| Compound | Space group | System | Method | Remark | Result |
|---|---|---|---|---|---|
| TaWMoRu | F-43m | +3% biaxial strain in the (001) plane, other dimensions held | MACE-MPA-0 (machine-learned potential) | - | strain energy Es 51.51 meV/atom; mean in-plane stress σ∥ (positive = tensile) 15.95 GPa |
| GeSi2O6 | C2 | +1.6% biaxial strain in the (001) plane | DFT-PBE | - | strain energy Es 1.272 meV/atom; mean in-plane stress σ∥ (positive = tensile) 1.199 GPa |
| SnGeSi4O12 | C2 | -2.4% biaxial strain in the (001) plane | SevenNet-l3i5 (machine-learned potential) | - | strain energy Es 3.495 meV/atom; mean in-plane stress σ∥ (positive = tensile) -1.708 GPa |
| GaAlN2 | P3m1, No. 156 | (11-20) plane strained biaxially by -1% | PBE+D3 | - | strain energy Es 2.705 meV/atom; mean in-plane stress σ∥ (positive = tensile) -3.902 GPa |
| GeS | R3m | -3% biaxial strain in the (0001) plane, other dimensions held | DFT (LDA) | - | strain energy Es 20.20 meV/atom; mean in-plane stress σ∥ (positive = tensile) -5.746 GPa |
| HfPtSi2 | Pmc2_1, No. 26 | (010) plane strained biaxially by -3.6% | PET-OMat-S (machine-learned potential) | - | strain energy Es 25.67 meV/atom; mean in-plane stress σ∥ (positive = tensile) -7.231 GPa |
| Hf2ZrNbO8 | Pmm2, No. 25 | (001) plane strained biaxially by +0.75% | SevenNet-l3i5 (machine-learned potential) | - | strain energy Es 2.076 meV/atom; mean in-plane stress σ∥ (positive = tensile) 3.877 GPa |
| trigonal selenium | - | uniaxially strained by -1.5% along [1-100] | PBE+D3(BJ) | - | strain energy Es 0.446 meV/atom; uniaxial stress (tension positive) -0.355 GPa |
| In2Ga3Al3N8 | Cm, No. 8 | uniaxially strained by +1.5% along [001] | SevenNet-0 (machine-learned potential) | - | strain energy Es 1.985 meV/atom; uniaxial stress (tension positive) 3.463 GPa |
| SnSi3C4 | P3m1, No. 156 | (0001) plane strained biaxially by +2% | DFT-PBE | - | strain energy Es 13.19 meV/atom; mean in-plane stress σ∥ (positive = tensile) 8.536 GPa |
| SrCu2O2 | I41/amd | +1.6% biaxial strain in the (001) plane, other dimensions held | DFT-PBE | - | strain energy Es 2.672 meV/atom; mean in-plane stress σ∥ (positive = tensile) 1.931 GPa |
| Li2GaAlGe2 | R3m | +3.6% shear strain between [11-20] and [0001] | SevenNet-l3i5+D3(BJ) (machine-learned potential) | - | strain energy Es 1.967 meV/atom; τ 0.995 GPa |
| Si (silicon) | C2/m, No. 12 | (001) plane strained biaxially by +1.6% | DFT-PBEsol | - | strain energy Es 5.091 meV/atom; mean in-plane stress σ∥ (positive = tensile) 2.415 GPa |
| Ge3Si5 | Amm2, No. 38 | (100) plane strained biaxially by -1% | Tersoff (force field) | - | strain energy Es 2.572 meV/atom; mean in-plane stress σ∥ (positive = tensile) -1.995 GPa |
| InAlNSb | R3m, No. 160 | uniaxially strained by -2.25% along [1-100] | PET-MAD-S 1.6 (machine-learned potential) | - | strain energy Es 2.258 meV/atom; uniaxial stress (tension positive) -1.523 GPa |
| Pb7Bi4Se13 | C2/m, No. 12 | uniaxially strained by +0.5% along [100] | PET-OMAD-S (machine-learned potential) | - | strain energy Es 0.075 meV/atom; uniaxial stress (tension positive) 0.167 GPa |
| AlCl3 (aluminium chloride) | - | isolated sheet, isotropic in-plane strain of +1% | PET-MAD-S 1.6+D3(BJ) (machine-learned potential) | - | strain energy Es 1.404 meV/atom; mean in-plane 2D stress (positive = tensile) 0.577 N/m |
| Sn5S3Se7 | P3m1, No. 156 | (0001) plane strained biaxially by -1.5% | SevenNet-0+D3(BJ) (machine-learned potential) | - | strain energy Es 3.705 meV/atom; mean in-plane stress σ∥ (positive = tensile) -1.598 GPa |
| RuV2WO10 | Pmn2_1, No. 31 | (001) plane strained biaxially by +3% | DFT-PBE | - | strain energy Es 11.55 meV/atom; mean in-plane stress σ∥ (positive = tensile) 3.835 GPa |
| wurtzite SiGe | P6_3mc, No. 186 | ε = -3.6% along [0001], all other strain components zero | DFT (LDA) | - | strain energy Es 18.15 meV/atom; uniaxial stress (tension positive) -8.090 GPa |
| LiFe6Ge3Si | R3m, No. 160 | ε = -3.6% along [0001], all other strain components zero | DFT-PBE | doubtful | strain energy Es 12.78 meV/atom |
| In4O4SeS | P-6m2, No. 187 | (0001) plane strained biaxially by +1% | DFT (r2SCAN) | - | strain energy Es 1.935 meV/atom; mean in-plane stress σ∥ (positive = tensile) 2.067 GPa |
| NbP (niobium phosphide) | I4_1md, No. 109 | (110) plane strained biaxially by -3% | AM05 | - | strain energy Es 44.75 meV/atom; mean in-plane stress σ∥ (positive = tensile) -16.11 GPa |
| Ge7Si3 | R3m, No. 160 | (0001)-plane biaxial strain: +3%, cell clamped out of plane | DFT-PBEsol | doubtful | strain energy Es 21.62 meV/atom |
| Sc4AlN5 | R-3m, No. 166 | (0001) plane strained biaxially by +1% | DFT (LDA) | - | strain energy Es 3.375 meV/atom; mean in-plane stress σ∥ (positive = tensile) 5.148 GPa |
| ZrTi3O8 | C222 | -2.4% biaxial strain in the (100) plane | rigid-ion Morse (force field) | - | strain energy Es 12.52 meV/atom; mean in-plane stress σ∥ (positive = tensile) -7.047 GPa |
| Ca5Ge3H | I4/mcm, No. 140 | under +6.75% shear between [100] and [001] | DFT-PBE | - | strain energy Es 10.30 meV/atom; τ 2.100 GPa |
| MoTe2 | - | sheet, +2% biaxial strain in its plane | Stillinger-Weber (force field) | - | strain energy Es 9.408 meV/atom; mean in-plane 2D stress (positive = tensile) 1.956 N/m |
| Sn2GeSi | P-4m2, No. 115 | uniaxially strained by -1% along [110] | DFT-PBE | - | strain energy Es 0.505 meV/atom; uniaxial stress (tension positive) -0.559 GPa |
| CaI2 (calcium iodide) | Pnnm, No. 58 | uniaxially strained by +0.8% along [010] | DFT (r2SCAN) | - | strain energy Es 0.153 meV/atom; uniaxial stress (tension positive) 0.147 GPa |
| RbMnTe2 | I-4m2, No. 119 | (001) plane strained biaxially by +1.5% | DFT-PBEsol | doubtful | strain energy Es 0.975 meV/atom |
| alpha-sodium aluminate | - | (0001) plane strained biaxially by +2.4% | PET-OMat-S (machine-learned potential) | - | strain energy Es 12.93 meV/atom; mean in-plane stress σ∥ (positive = tensile) 8.438 GPa |